First-principles data

- BMe3 adsorbed on α-cristobalite SiO2(101) with 4.9 single silanols per nm², adsorbed without dissociation, 0.61/nm²: r2SCAN+rVV10 shortest nonbonded distance from adsorbate B to surface O 2.52 Å, largest change in B-C bond length on adsorption 0.012 Å